Simulation summary

r²SCAN+D3(BJ) predicts that HfCl3 [#193] (at 2 GPa) has a ΔV/V of -8.716 %. DFT (PBEsol) predicts that NaMgAs [#129] (at 1 GPa) has a ΔV/V of -2.620 %. PBE+D3(BJ) gives WMoSe2Te2 [P3m1] (at 4.5 GPa) a ΔV/V of -6.561 %. DFT-LDA predicts that Cu2NI [#119] (at 2 GPa) has a ΔV/V of -2.083 %. DFT (PBEsol) predicts that In4AlBN6 [#156] (at 4 GPa) has a ΔV/V of -2.498 %. PBE+D3(BJ) predicts that MgHgCl4 [#115] (at 1 GPa) has a ΔV/V of -11.34 %. DFT (PBEsol) gives SnSi4C3Ge2 [#156] (at 2.5 GPa) a ΔV/V of -2.054 %. DFT (PBEsol) gives TaNb2P3 [I4/mmm] (at 12 GPa) a ΔV/V of -5.643 %. DFT (PBE) predicts that Mg4As2O9 [P-3] (at 8 GPa) has a ΔV/V of -4.837 %. DFT (PBEsol) predicts that LaSi2TaO8 [#119] (at 7.5 GPa) has a ΔV/V of -3.522 %. r2SCAN meta-GGA gives Ru2CoNi2Si10 [#160] (at 4 GPa) a ΔV/V of -2.087 %. DFT (PBE) predicts that TaVO5 [I4mm] (at 12 GPa) has a ΔV/V of -7.967 %. PBE+D3(BJ) predicts that TiSnS4 [#164] (at 1 GPa) has a ΔV/V of -2.558 %. DFT (PBE) gives CaZn2Sb2 [#164] (at 2 GPa) a ΔV/V of -4.094 %. DFT (PBE) predicts that BaSrHf2O6 [#123] (at 5 GPa) has a ΔV/V of -2.930 %. DFT (PBEsol) predicts that Pd4GeTi [#187] (at 9 GPa) has a ΔV/V of -4.265 %. DFT (PBE) gives Cr2PAs [P-6m2] (at 6 GPa) a ΔV/V of -5.297 %. DFT (PBE) gives Ga3AlAs4 [#156] (at 4 GPa) a ΔV/V of -5.364 %. DFT (PBEsol) gives CsInCl4 [#137] (at 2 GPa) a ΔV/V of -14.24 %. r²SCAN+D3(BJ) gives GaN5O14 [I-4] (at 3 GPa) a ΔV/V of -12.54 %. r²SCAN+D3(BJ) gives In2Ga6Te3Se5 [#156] (at 0.5 GPa) a ΔV/V of -1.865 %. DFT (PBE) gives Bi2MnFeO6 [#123] (at 16 GPa) a ΔV/V of -8.145 %. PBE+D3(BJ) predicts that NbWS2Se2 [#187] (at 2 GPa) has a ΔV/V of -3.381 %. DFT (PBEsol) gives α-quartz-type AlPO4 (at 10 GPa) a ΔV/V of -18.92 %.